compound	symmetry	functional	result
Nb<sub>2</sub>C	Pnma	PBEsol	300 K nanowire resistivity for a square cross section 8 nm on a side 64.6 micro-ohm cm
BiMoO<sub>4</sub>	Pna2<sub>1</sub>	HSE06	average volume per atom 13.8 A^3/atom